DFT results

Ta2Th (P6_3/mmc, No. 194)
functional: r2SCAN
density: 14.50 g/cc
energy relative to competing phases: 114 meV atom⁻¹
cohesive energy: 7.18 eV/atom
DOS(E_F): 0.89 per eV per atom

orthorhombic Fe3B (Pnma), (021) surface
functional: r2SCAN
work function: 4.4 eV

CuAg2PSe4 (I-4, No. 82)
functional: r2SCAN
formation energy from the elements: -0.2 eV/atom

In2Sc4N3 (R-3m, No. 166)
functional: r2SCAN
calculated band-gap energy: 0.0 eV

Ga4IrRa (Pmma, No. 51)
functional: PBEsol
magnetization M: 0.0 μ_B/atom

Cd2Ca6As2S5 (Cmmm, No. 65)
functional: r2SCAN
bulk modulus B: 50 GPa

Ta19O20 (Cmmm, No. 65)
functional: r2SCAN
weighted surface energy γ̄ (Wulff shape): 1.16 J m⁻²
area fraction of the dominant facet family in the Wulff shape: 57 %
equilibrium crystal shape (ECS) flatness: 2.71
elongation of the equilibrium crystal habit: 1.03
sphericity of the equilibrium crystal shape: 0.72
5 nm particle formation energy: -2.069 eV/atom

TaIrTi6Sr16O32 (P4/mmm, No. 123)
functional: r2SCANh
atomic volume: 14 Å^3/atom